DFT results

r2SCAN + SOC predicts that K<sub>4</sub>ZrTe<sub>4</sub> (P4<sub>2</sub>/nmc, #137) has a valence-band spin splitting of 0.00 meV, a spin-splitting parameter α of the valence band of 0.00 eV Å, a conduction-band spin splitting of 0.00 meV and a CB spin-splitting coefficient α of 0.00 eV Å.